PdIr3GeSi3 (Pm, no. 6) | SevenNet-l3i5 (machine-learned potential) (remark: without LO-TO splitting) | highest optical phonon frequency at Γ 396 cm⁻¹